Simulation summary

cubic antiperovskite Na₃OI; r²SCAN; calculated VBM–CBM gap: 2.8 eV
Ag1 Ba2 Cs1 F2 Hg2 Se2 Te2 (Cm); HSE; calculated VBM–CBM gap: 2.0 eV
NaLiBe3O4 (I41/a); HSE; calculated VBM–CBM gap: 7.7 eV
As2 Mg2 O7 (Fd-3m); HSEsol; calculated VBM–CBM gap: 2.9 eV
Cs2 Pt1 (P6₃/mmc); HSE06+D3; calculated VBM–CBM gap: 1.9 eV
TiGeO4 (Cmmm); HSE; calculated VBM–CBM gap: 2.9 eV
Rh4 W1 Zn3 (P4/mmm); r²SCAN; calculated VBM–CBM gap: 0.0 eV
ordered Sn₀.₇₅Ge₀.₂₅O₂ (C2/c); HSE; calculated VBM–CBM gap: 3.2 eV
Fe9 Ni8 Te4 (P4/m); r²SCAN; calculated VBM–CBM gap: 0.0 eV
Bi1 S6 Sc2 Y1 (R3); HSE; calculated VBM–CBM gap: 2.5 eV
CeZr6Sn16TcO48 (P3); HSE; calculated VBM–CBM gap: 2.7 eV
Al1 Ga1 Mo1 (I4₁md); HSE; calculated VBM–CBM gap: 0.0 eV
Cd1 O3 Tl4 (R-3m); DD-r²SCANH with spin-orbit coupling; calculated VBM–CBM gap: 1.4 eV
NdRuSi (P4/nmm); r²SCAN+rVV10 (remark: 4f levels left out); calculated VBM–CBM gap: 0.0 eV
P4 Ta2 Ti1 W1 (Pmm2); r²SCAN; calculated VBM–CBM gap: 0.0 eV
Ba1 Be2 O3 Sr2 Te2 (R32); HSE; calculated VBM–CBM gap: 3.0 eV
Cl1 Cu7 Li1 Mo3 O20 (P1); HSE; calculated VBM–CBM gap: 3.1 eV
Ca1 Li2 N6 Na2 Si2 Sr2 (P1); HSE; calculated VBM–CBM gap: 3.0 eV
As1 In3 Se6 (P-1); HSE; calculated VBM–CBM gap: 1.4 eV
Cs2 La1 Nd1 Se4 (P2/m); HSE (remark: 4f levels left out); calculated VBM–CBM gap: 2.7 eV
O48 Pb15 Po1 Zr16 (P1); r²SCAN; calculated VBM–CBM gap: 1.4 eV
Ba2 Cl2 H5 K1 Li2 (I4/mmm); HSE; calculated VBM–CBM gap: 4.5 eV
Al1 Ba1 Pd1 (P2₁3); r²SCAN; calculated VBM–CBM gap: 0.0 eV
Ge1 Hf1 O4 (I4₁/amd); HSE; calculated VBM–CBM gap: 6.3 eV